First-principles data

Q: What does r²SCAN give for Cr on Ti's site at the top of the slip by 1/2[1-10] on (110) in TiN (Fm$\bar{3}$m) (remark: not checked against measurements)?
A: The segregation energy at the site closest to the fault plane (negative = bound) is -0.270 eV.

Q: What does r2SCAN+rVV10//rev-vdW-DF2 give for the reaction Ru(dmbd)* → Ru(CH3C(CH2)C(CH2)CH2)* + H* on Ru(10-15) (dmbd: 2,3-dimethylbutadiene) (remark: the same calculation in rev-vdW-DF2 missed its lab check; the barrier may be too low, as DFT didn't follow the whole path)?
A: The forward activation barrier from the adsorbed reactant is 0.41 eV.

Task: estimate the ωB97M-V//ωB97X-D3(BJ) result for the gas-phase dissociative electron attachment e⁻ + InH2(NEtMe) → InH(NEtMe)⁻ + H (remark: not checked against measurements).
Answer: thermochemical threshold E$_{th}$(0 K) 1.42 eV

Q: What does RPBE//r2SCAN+rVV10 give for the reaction MoO2Cl2 → MoO2Cl* + Cl* (dissociative adsorption) on uncovered Al(111) surface (1.10 nm² cell) (remark: not checked against measurements; a structure isn't fully relaxed)?
A: The ΔE$_{rxn}$ from the separated reactants to the product is -0.85 eV.

Q: What does r²SCAN give for W on In's site next to interstitial O in bixbyite In2O3 (Ia-3) (charge +3, on the In site with 6 O at 2.13 to 2.23 Å) (remark: such values missed their lab check)?
A: The O 1s initial-state CLS (binding-energy scale, perfect-crystal reference) of one atom at a distance of 2.9 Å from the defect centre is 1.89 eV, the O 1s initial-state CLS (binding-energy scale, perfect-crystal reference) of one atom at a distance of 3.5 Å from the defect centre is 1.03 eV, the initial-state contribution to the O 1s XPS binding-energy shift from the pristine crystal, averaged over 2 atoms 3.6 Å from the defect centre is 0.88 eV and the O 1s initial-state CLS (binding-energy scale, perfect-crystal reference) of one atom at a distance of 4.0 Å from the defect centre is 1.11 eV.

Task: estimate the LAK + Landauer transport result for an interstitial O solute at the symmetric Σ5 (210) grain boundary with tilt axis [001] in CsCl-structure RuAl (2.51 solute atoms per nm²) (remark: the same calculation in r2SCAN missed its lab check on pure metals' clean boundaries; may not be converged).
Answer: solute-induced increase in specific grain boundary resistance 0.34 fΩ m², ASR (area-specific resistance) 2.29 fΩ m², mean electron reflection probability 75.3 % and Landauer–Büttiker conductance per unit area 0.3286 ×10¹⁵ S/m²

Q: What does r2SCAN+rVV10//rev-vdW-DF2 give for the reaction 11 Al3Ti(s) + Ti(CH3)2Cp2(g) → 12 TiC(s) + 33 Al(s) + 8 H2(g) (remark: this method missed its lab check, putting depositions too far uphill)?
A: The ΔE$_{rxn}$ (electronic) is -3.95 eV, the reaction free energy at 200 °C with each gas at 1 bar is -10.24 eV, the reaction free energy at 300 °C with each gas at 1 bar is -11.15 eV and the reaction free energy at 400 °C with each gas at 1 bar is -12.06 eV.

Q: What does r2SCAN + SOC give for BaAu$_{2}$Sn$_{2}$ (P4/nmm) (r2SCAN structure)?
A: The Fermi velocity averaged over the Fermi surface is 7.55 ×10⁵ m/s.

Task: estimate the RPBE//rev-vdW-DF2 result for Al/Rh-terminated RhAl(110) with adsorbed CH$_{2}$ (remark: the same calculation in rev-vdW-DF2 missed its lab check).
Answer: energy of formation from CH$_{4}$(g) and H$_{2}$(g) 1.72 eV

Task: estimate the r2SCAN+rVV10 result for Rh_5 supported on single-layer h-BN (lowest form found, unreacted with the surface) (remark: this method missed its lab check).
Answer: cluster binding energy per atom vs. separated adatoms on the surface (positive = bound) 2.06 eV, energy required to detach a single atom from the cluster onto the bare surface as an isolated adatom 3.06 eV, energy per atom above the bulk-metal reference 2.73 eV, cohesive energy per atom of the adsorbed cluster, including its bonding to the surface, vs. free atoms (positive = bound) 3.06 eV and dissociation energy into adsorbed 3-atom and 2-atom clusters 4.37 eV

Q: What does r2SCAN+rVV10 give for the reaction N-H* + HfCl4 → N-HfCl3* + HCl at a full inhibitor layer of butylamine (bound by BuNH2 → C4H11N*; 1.7 per nm²) on amorphous Si3N4 with 4.3 NH2 and 4.3 NH per nm² (1.16 nm² cell) (remark: not checked against measurements; its edge-sharing tetrahedra may be unusually reactive; one patch of a glass that a learned potential made; the slab has a lower form)?
A: The reaction energy between isolated reactants and isolated products is -1.22 eV.

Q: What does LDA on rescaled PBEsol geometries give for a large monolayer island on the (110) surface of W (Im$\bar{3}$m) (unreconstructed, Wulff shape at 0 K from the step along [1-10], the step along [1-11] and the step along [001]) (remark: the same calculation in r2SCAN+rVV10 missed its lab check)?
A: The ratio of maximum to minimum island width is 1.43, the fraction of the island perimeter made up of steps along [1$\bar{1}$0] is 7 %, the fraction of the island perimeter made up of steps along [1$\bar{1}$1] is 82 % and the fraction of the island perimeter made up of steps along [001] is 12 %.

Q: What does r2SCAN-D4//ωB97X-D3(BJ) give for the gas-phase dissociation SiF(NMe2)3 → SiF(NMe2)2 + NMe2 (remark: not checked against measurements)?
A: The D_0 is 3.96 eV.

Q: What does PBEsol give for antipolar orthorhombic (Pbca) ZrO2 with Si on 6.25% of the cation sites (clamped to the polar phase's (111) plane at -1% biaxial strain, in its own lowest orientation, one quasi-random Zr30Si2O64 cell) (remark: not checked against measurements)?
A: The shortest pseudocubic lattice parameter is 5.004 Å, the pseudocubic lattice parameter b$_{pc}$, with a$_{pc}$ ≤ b$_{pc}$ ≤ c$_{pc}$ is 5.042 Å and the maximum pseudocubic lattice parameter is 5.209 Å.

Task: estimate the ωB97M(2)//PBE0-D3(BJ) result for the gas-phase reaction TiCp(NMe2)3 + H2 → TiCpH(NMe2)2 + HNMe2 (remark: not checked against measurements).
Answer: enthalpy of activation at 298 K (one step, relative to separated reactants) 123.5 kJ/mol

Task: estimate the PBEsol result for polar orthorhombic ZrO$_{2}$ with Ce substituting for 9.38% of the cations (stress-free, one quasi-random Zr29Ce3O64 cell).
Answer: a-axis lattice constant 5.281 Å, b 5.090 Å and cell length c 5.115 Å